Calculated properties

a-GaZnO (Ga:Zn = 5:1), O atom (bonded to 3 Ga and 1 Zn; to 2 Ga and 1 Zn without the defect; 2.42 Å from the defect) at an O vacancy holding one H (charge -1; as H on metal; the missing O was bonded to 2 Ga and 1 Zn; nearest metals Ga at 1.6 Å, Ga at 1.6 Å, Zn at 2.3 Å, Ga at 2.9 Å and Ga at 3.1 Å)
functional: r2SCAN
remark: such values missed their lab check; a learned potential made the glass; metals trap two of the electrons
nuclear quadrupole coupling constant C_Q of ¹⁷O: 3.74 MHz
electric field gradient asymmetry parameter: 0.54

wurtzite GaN, iridium-on-gallium substitution, charge +1, spin 1/2, about Cs symmetry, nucleus: Ga with 4 N at 1.93 to 1.99 Å, 3.19 Å from the atom with the most spin, mean of 2 alike
functional: DD-PBE0 on HSE06 geometries
remark: the isotropic part lacks core polarization
gallium-69 contact hyperfine constant: -11.2 MHz
b(⁶⁹Ga) (axial hf term, A∥ = a + 2b): 0.90 MHz

the first transition state in the aqueous cleavage of the Si-Si bond of Si(OH)-Si at a corner of a ten-atom cage cut from silicon and capped with H, as on a (111) face (a cluster model of silicon) by water (helped by H3PO4), 3 further explicit waters, etchant at 1 mol/L, associative path; at this point: Si-O forms and H transfer
functional: ωB97M-V/SMD//B3LYP-D4
WBI of the Si–Si bond to the leaving group: 0.70
IAO net charge q(Si) of the central atom: 0.77 e
partial charge on the leaving silicon from intrinsic atomic orbital analysis: -0.02 e
Wiberg bond index (WBI) for the incipient Si–O bond: 0.41

clean α-Al2O3(1-102) surface, surface Al atom (bonded to 5 O, and to O of the adsorbate; 0.2 Å below the adsorbate-free surface's top heavy atom; Al-O 1.80 to 2.09 Å, Al-adsorbate O 1.85 Å) beside reacted acetylacetone (enol) (split into C5H7O2 (on Al) and H (on O)), coverage 0.82 per nm²
functional: r2SCAN on r2SCAN+rVV10 geometries
remark: other products may be lower
Bader atomic charge q(Al) in the electronic ground state: 2.52 e
Q_Bader of Al (final state, incl. core-hole charge): 2.96 e

cubic InP (No. 216), silicon-on-indium substitution next to the indium vacancy, charge -1, spin 1/2, about C1 symmetry, nucleus: In with 4 P at 2.55 to 2.57 Å, 2.56 Å from the atom with the most spin
functional: PBEsol on HSE06 geometries
remark: the isotropic part lacks core polarization
A_iso(¹¹⁵In): -64.0 MHz
¹¹⁵In anisotropic HF coupling A_aniso (A∥ = A_iso + 2A_aniso): -1.24 MHz

P vacancy near the Al2O3/In-terminated InP(001) interface, 4.9 Å into the InP from interface 2, the lower cation-terminated (001) face of InP against Al2O3, at a site bonded to 4 In
functional: HSE06
remark: one site in one model; a metastable level; this method missed its lab check; includes rebonding
vertical transition level relative to the valence band maximum of InP, q = +1 → 0: 1.66 eV
E_relax after vertical transition (+1 → 0): 0.52 eV
vertical transition level relative to the valence band maximum of InP, q = 0 → +1: 0.70 eV
E_relax after vertical transition (0 → +1): 0.43 eV
configuration coordinate displacement ΔQ for the +1/0 transition: 12.8 amu^½ Å

GaAlAs2 (P-4m2) with Se on 1.56% of the As sites (3.4×10²⁰ cm⁻³), ordered alloy, periodic array of neutral dopants, at the undoped r2SCAN lattice, no spin-orbit coupling
functional: TASK on r2SCAN geometries
remark: not checked against measurements
E_F relative to the CB edge (undoped host, rigid bands, equal number of added electrons): 0.369 eV
g(E_F) of the undoped host in the rigid-band model at equal electron concentration: 2.9e+21 per eV per cm³

interstitial C near the interface of Al2O3 on 4H-SiC(0001), 0.6 Å into the amorphous Al2O3 from interface 2, the C face, (000-1), of 4H-SiC against Al2O3, bonded to 1 C + 1 O at charge +2, bonded to 1 Al + 1 C + 1 O at charge -4
functional: HSE06
remark: one site in one model; a metastable level; the glass itself may hold the carrier; includes a wider rearrangement of the stack; this method missed its lab check; includes rebonding
vertical 0 → -1 trap level referenced to the VBM of 4H-SiC: 3.77 eV
E_relax after vertical transition (0 → -1): 0.78 eV
vertical -1 → 0 trap level referenced to the VBM of 4H-SiC: 1.49 eV
E_relax after vertical transition (-1 → 0): 1.51 eV
configuration coordinate displacement ΔQ for the 0/-1 transition: 2.7 amu^½ Å

the reaction AlH2(Cp)* → AlH(Cp)* + H* on Al/Cu-terminated η2-CuAl(001) (axes b < c < a)
functional: RPBE//rev-vdW-DF2
remark: this method puts whole depositions too far uphill
Δ_rE for separately adsorbed species: 0.21 eV

splitting of surface-bound SiI2OC(CH3)(CHC(CH3)(O)) into acac* and SiI2* on the Co/Si-terminated (110) facet of CoSi2, acac: acetylacetonate
functional: harmonic transition-state theory on RPBE//rev-vdW-DF2
remark: an adsorbate has partly split
log10 k_b (s⁻¹ per site, unit coverages) at 300 °C: 8.1

amorphous InGaZnO4 with a surface OH density of 6.9 nm⁻², band of the Zn-C stretch of CH2 bonded to C and Zn (mixed with the Ga-O stretch of O bonded to Ga, In and Zn; one mode per cell) at the reacting site before the step O-H* + O-ZnEt* → (O)2Zn* + C2H6 (earlier: ZnEt2 binds at O-H and loses Et as C2H6), 1.2 nm² cell
functional: rev-vdW-DF2
remark: such values missed their lab check in r2SCAN+rVV10; one small patch, and a learned potential made the glass
harmonic normal-mode frequency: 522 cm-1

Al(C2H5)2(dmap) adsorbed on Al-terminated Ni2Al3(10-11), dmap: 1-dimethylamino-2-propoxide
functional: rev-vdW-DF2
minimum Al-Al bond length between adsorbate and surface: 2.77 Å
shortest O–Al bond length between adsorbate and surface: 1.87 Å
shortest N–Al bond length between adsorbate and surface: 2.27 Å
Al–C bond length in the adsorbate: 2.01 Å
max. C-C bond length (adsorbate): 1.54 Å
Al–O bond length in the adsorbate: 1.92 Å

W (No. 223), hafnium substitutional, the lowest of the inequivalent sites
functional: PBEsol on r2SCAN geometries
remark: not checked against measurements
heat of solution of Hf from bulk hafnium: 0.11 eV

NNb2 (No. 162), zinc in an interstitial position
functional: RPBE on r2SCAN geometries
remark: not checked against measurements; it pushes an atom of N off its site
heat of solution of Zn from bulk zinc: 4.68 eV

H2O2/HCl oxidation of the Ge-Ge bond in GeH2(OH)-GeH3, a cluster model of germanium, in water, 3 further explicit waters, etchant at 1 mol/L, its parts already together, multistep oxidation
functional: ωB97M-V/C-PCM//B3LYP-D4
remark: this method missed its lab check
relative Gibbs energy of the pre-reactive complex (25 °C, separated reactants as zero): 11.4 kJ mol⁻¹
ΔG(INT1, adduct) at 25 °C relative to separated reactants: 9.6 kJ mol⁻¹
Gibbs energy ΔG of transition state 2 (transfer of hydrogen) relative to the infinitely separated reactants at 25 °C: 16.9 kJ mol⁻¹
free energy of intermediate 2 (an adduct) with respect to the isolated reactants at 25 °C: 19.8 kJ mol⁻¹
ΔG_PC relative to isolated reactants (T = 25 °C): -372.5 kJ mol⁻¹

CW2 (No. 162), rhenium-on-tungsten substitution
functional: RPBE on r2SCAN geometries
remark: not checked against measurements
Re impurity formation energy, referenced to bulk Re and bulk W: 0.50 eV

monoclinic HfO2, nitrogen-on-oxygen substitution next to a zirconium-on-hafnium substitution, charge 0, spin 1/2, on the O site with 3 Hf at a mean 2.08 Å, about C1 symmetry, nucleus: Hf with 6 O at 2.06 to 2.26 Å and 1 N at 2.11 Å, 2.11 Å from the atom with the most spin
functional: PBEsol on HSE06 geometries
remark: this charge is never the stable one
Voronoi atomic spin population ρ: 0.007 electrons

a-InZnO (In:Zn = 5:1), O atom (bonded to 2 In and 1 Zn; to 3 In and 1 Zn without the defect; 3.21 Å from the defect) at an O vacancy with one H 2.8 Å away (charge -1; as H on metal; the missing O was bonded to 2 In and 1 Zn; the metals nearest to the vacant site are In at 1.8 Å, Zn at 1.9 Å, In at 2.5 Å, Zn at 2.7 Å and In at 3.6 Å)
functional: LAK on r2SCAN geometries
remark: such values missed their lab check; a learned potential made the glass; it may ionize in a larger cell; metals trap two of the electrons, and in HSE06 such forms are almost never as stable as charge +1
nuclear quadrupole coupling constant C_Q of ¹⁷O: 3.24 MHz

clean Rh(111), ordered monolayer of the alcohol C8H18O (R-OH → RO* + ½ H2, R = octyl)
functional: r2SCAN+rVV10 on rev-vdW-DF2 geometries
remark: not checked against measurements; a small difference, which magnifies errors
reaction energy ΔE_r per molecule inserted into the monolayer (from 4.02 to 4.60 molecules/nm², negative if downhill): -0.6 eV
reaction energy ΔE_r per molecule inserted into the monolayer (from 4.60 to 5.36 molecules/nm², negative if downhill): -0.1 eV

breaking of the Ga-O bond in a cluster model of Ga2O3, GaF2(H2O)-OGa(OH)2(H2O), on reaction with F⁻ in the aqueous phase, 3 further explicit waters, etchant at 1 mol/L, a path on which the metal first binds the new group
functional: ωB97M-V/SMD//B3LYP-D4
remark: this method missed its lab check; includes the metal's uptake of water; the metal may hold too few waters; forms with a further bridge, which can be much lower, were left out
relative Gibbs energy of the pre-reactive complex (25 °C, separated reactants as zero): -24.6 kJ mol⁻¹
Gibbs free energy change from the separated reactants to the bond-intact intermediate bearing a new non-water ligand on the metal center at 25 °C: -41.2 kJ mol⁻¹
ΔG_PC relative to isolated reactants (T = 25 °C): -30.2 kJ mol⁻¹

Zr–N bond cleavage in ZrF3-NH2 (a cluster model of an oxidized zirconium nitride surface) by OH⁻ in aqueous solution, 3 further explicit waters, etchant at 1 mol/L, hydrolysis
functional: ωB97M-V/C-PCM//B3LYP-D4
remark: this method missed its lab check; includes the metal's uptake of water; the metal may hold too few waters
relative Gibbs energy of the pre-reactive complex (25 °C, separated reactants as zero): -231.9 kJ mol⁻¹
ΔG‡ (Zr–N cleavage, 25 °C, vs. separated reactants): -172.2 kJ mol⁻¹
ΔG_PC relative to isolated reactants (T = 25 °C): -219.1 kJ mol⁻¹

Si(100)-(2×1):H,OH with one of each on every dimer and all OH along the same edge of the row, S atom (in COS; bonded to C) of reacted COS (inserted into a surface Si-Si bond), coverage 0.85 per nm²
functional: PBEsol ΔSCF on r2SCAN+rVV10 geometries
remark: not checked against measurements; the surface is metastable, as it has a lower form; other products may be lower; less sure, as electrons probably drifted into a level that the hole pulls down
S 2p3/2 core-electron binding energy shift (ΔCEBE) relative to S bound to C in an isolated COS molecule: -4.50 eV

Si2Zr (No. 63), indium-on-silicon substitution, the lowest of the inequivalent sites
functional: r2SCAN
Bader charge on In: -0.12 e
local magnetic moment on In: 0 Bohr magnetons
trace of the relaxation volume tensor: 8.1 Å3
nearest In–Si separation: 2.70 Å
nearest In–Zr separation: 2.91 Å

4H-SiC (P63mc), Mg on Si's site next to Ti on Si's site, 4H polytype, charge -1, spin 1/2, on the quasi-cubic site of Si and the quasi-cubic site of Si, about C1 symmetry, nucleus: Si with 4 C at 1.85 to 1.89 Å, 1.85 Å from the atom with the most spin, mean of 2 alike
functional: DD-PBE0 on HSE06 geometries
Voronoi atomic spin population ρ: 0.005 electrons

Cd adatom on free-standing graphene with a F-passivated six-atom pore (one ring missing), one F on each of the 6 rim atoms, where it lands, in a periodic sheet of 72 atoms
functional: r2SCAN+rVV10
Φ (atom side): 4.44 eV

adsorbed AlH3I → adsorbed AlH3 + adsorbed I on θ-CuAl2(101) with Al/Cu termination
functional: RPBE//rev-vdW-DF2
remark: this method puts whole depositions too far uphill
Δ_rE for separately adsorbed species: -0.32 eV

In0.5Ga0.5As(110) (clean surface), C atom (in C2H6Ga; bonded to 3 H and Ga; one of 2 alike) of reacted GaMe3 (split into C2H6Ga (on As) and CH3 (on Ga)), coverage 0.69 per nm²
functional: r2SCAN+rVV10
remark: the alloy is an ordered stand-in; other products may be lower
smallest bond length d(C–H): 1.09 Å
longest C–H bond: 1.10 Å
interatomic distance between bonded C and Ga atoms: 1.95 Å
vertical offset Δz from the highest non-H atom of the pre-adsorption surface: 1.8 Å

conversion of [Co(H2PO4)2(H2O)4] to [Co(H2PO4)3(H2O)3]⁻ in water by uptake of one H2PO4⁻ anion and loss of H2O, ligand, in any protonation state: phosphate
functional: PBE0-D3(BJ)/SMD//B3LYP-D4 with no outer waters
remark: the same calculation in ωB97M-V/SMD missed its lab check; the method's mean absolute error on like measurements is 10.0 log units
log10 of the association constant at 25 °C: 4.6

AlIr (No. 221), vacancy-assisted cadmium migration, on Ir's site, paired with a vacancy of Ir
functional: RPBE on r2SCAN geometries
remark: not checked against measurements
solute–vacancy binding energy (positive = attractive): 0.10 eV

alpha-Ga2O3, chromium-on-gallium substitution, neutral, 3 unpaired electrons, 1e20 defects/cm³, averaged over directions
functional: HSE06 (partly with r2SCAN force constants) + T-matrix and Boltzmann transport
remark: the same calculation in r2SCAN missed its lab check; leaves out scattering by the defect's spin or reorientation
κ_ph at 300 K for a 20 nm phonon-boundary scattering length: 5.57 W/m-K
κ_ph at 300 K for a 100 nm phonon-boundary scattering length: 8.47 W/m-K
κ_ph at 300 K for a 1000 nm phonon-boundary scattering length: 12.3 W/m-K

amorphous CaMgSi2O6, reaction Ca-O + H2 → Ca-H + H-O of one molecule with one Ca-O bond, at one 2.31 Å bond picked for a low transition state, with the attacked Ca bonded to 6 O, and the leaving O to 1 Si and 2 Ca at angles of 108° and 132° to the bond
functional: r2SCAN+rVV10
remark: a learned potential made the glass; other bonds change too; the attacked bond doesn't fully break
zero-point energy correction to the transition-state energy relative to the free gas and the empty glass: 0.16 eV
zero-point vibrational energy correction to the reaction energy (isolated molecule and bare glass as reactants): 0.17 eV

amorphous In-Ga-Zn oxide (In:Ga:Zn = 2:1:2), Ga atom (bonded to 5 O; 2.55 Å from the defect) at interstitial H (charge +1; as a hydroxyl; nearest metals Zn at 2.5 Å, Zn at 2.5 Å, Ga at 2.5 Å, In at 2.7 Å and In at 3.2 Å)
functional: LAK on r2SCAN geometries
remark: such values missed their lab check; a learned potential made the glass
C_Q (e²qQ/h) of ⁷¹Ga: 23.0 MHz